First-principles data

Task: estimate the HSE result for Si-site Sn (Sn_Si) in Sc3SiTe2 [C2/m] (1 of 6 replaced).
Answer: D(E) averaged from about 0.4 eV below to about 0.4 eV above E_F 0.324 states/eV per atom

Q: What does GGA-PBEsol give for Cu-site Ag (Ag_Cu) in NaTl3Cu4Te2O12 [C2/m] (1 of 8 replaced) (remark: not the ground state; doubtful: the cells may be in different spin or electronic states, so their differences needn't come from the stated change)?
A: The M_tot per cell is 6 Bohr magnetons.

Task: estimate the GGA-PBEsol result for Nb-site Zr (Zr_Nb) (site 3 of 5) in Nb2AsP [C2] (1 of 16 replaced) (remark: doubtful).
Answer: substitution energy -0.26 eV

Q: What does HSE give for PtAg3HgCu3 [Pmmm] (remark: doubtful: it includes the strain energy of another functional's geometry)?
A: The E_form is 0.02 eV/atom.